| crystal | symmetry | case | theory | maximum absolute m_orb over all atomic sites [μB] |
|---|---|---|---|---|
| cubic dimagnesium germanide | - | rhenium-for-magnesium substitution (Re_Mg), 1 in 16 | PBEsol+SOC | 0.168 |
| FeAl (iron monoaluminide) | Pm-3m, no. 221 | mercury-for-aluminum substitution (Hg_Al), 25% Hg | vdW-DF-cx+SOC | 0.046 |